Formula & System & Theory & Remark & Vertical level above valence band of Si0.25Ge0.75 (charge +2 to +1) [eV] & Relaxation energy after the vertical transition (charge +2 to +1) [eV] & Mass-weighted displacement ΔQ between the charge states (+2/+1) [amu^½ Å] \\
\hline
vacancy on the Si site near the interface of SiO$_2$ and relaxed Si$_{0.25}$Ge$_{0.75}$ (001) & 1.0 Å into the Si0.25Ge0.75 from interface 1, at a site bonded to 1 Ge + 1 O + 2 Si & HSE06 & one site in one model; one charge is only metastable; includes a wider rearrangement of the stack; its rebonding leaves an atom further out short of a bond; this method missed its lab check; includes rebonding & -0.40 & 0.35 & 19.1 \\